First-principles data

| Formula | System | Functional | Result |
|---|---|---|---|
| gaseous AlOF2 | name: difluorooxoaluminium | ωB97X-D3(BJ) | Al Hirshfeld charge 0.82 e; O Hirshfeld charge -0.25 e; Hirshfeld net atomic charge on each fluorine -0.28 e; Hirshfeld atomic spin population of aluminum 0.05; Hirshfeld atomic spin population of oxygen 0.93; unpaired spin population on each fluorine from Hirshfeld analysis 0.01 |
| gaseous AlO(OH) | name: hydroxooxoaluminium | ωB97X-D3(BJ) | Al Hirshfeld charge 0.79 e; Hirshfeld atomic charge of the terminal O on the Al centre -0.59 e; sum of Hirshfeld atomic charges over the OH ligand -0.19 e |
| gaseous AlF3(NCMe)⁻ | doublet, anion of: (acetonitrile)trifluoroaluminium | ωB97X-D3(BJ) | Al Hirshfeld charge 0.55 e; Hirshfeld net atomic charge on each fluorine -0.37 e; Hirshfeld charge on the acetonitrile ligand -0.43 e; Hirshfeld atomic spin population of aluminum 0.05; unpaired spin population on each fluorine from Hirshfeld analysis 0.00; Hirshfeld spin population on the acetonitrile ligand 0.95 |
| gaseous AlH3(PMe3)⁺ | doublet, in loosely held pieces, cation of: trihydrido(trimethylphosphine)aluminium | ωB97X-D3(BJ) | Al Hirshfeld charge 0.39 e; Hirshfeld atomic spin population of aluminum 0.77 |
| gaseous AlMe2(NHMe)⁺ | doublet, cation of: dimethyl(methylamido)aluminium | ωB97X-D3(BJ) | Al Hirshfeld charge 0.72 e; Hirshfeld charge per methyl ligand -0.09 e; Hirshfeld charge on the methylamido ligand 0.45 e; Hirshfeld atomic spin population of aluminum 0.05; Hirshfeld spin population on each methyl ligand 0; Hirshfeld spin population on the methylamido ligand 0.95 |
| gaseous AlCl2(OEt)⁻ | doublet, anion of: dichloro(ethoxo)aluminium | ωB97X-D3(BJ) | Al Hirshfeld charge 0.16 e; Hirshfeld net atomic charge on each chlorine -0.36 e; Hirshfeld charge on the ethoxy ligand -0.43 e; Hirshfeld atomic spin population of aluminum 0.79; unpaired spin population on each chlorine from Hirshfeld analysis 0.07; Hirshfeld spin population of the ethoxide ligand 0.06 |
| gaseous AlMe(OiPr) | name: isopropoxo(methyl)aluminium | ωB97X-D3(BJ) | Al Hirshfeld charge 0.40 e; sum of Hirshfeld atomic charges over the CH3 ligand -0.16 e; Hirshfeld partial charge of the isopropoxo ligand -0.25 e; Hirshfeld atomic spin population of aluminum 0.78; CH3 spin population (Hirshfeld) 0.14; Hirshfeld spin population summed over the atoms of the isopropoxido ligand 0.08 |
| gaseous Al(C5Me5) | name: (pentamethylcyclopentadienyl)aluminium | ωB97X-D3(BJ) | Al Hirshfeld charge 0.04 e; Hirshfeld charge on the pentamethylcyclopentadienyl ligand -0.04 e |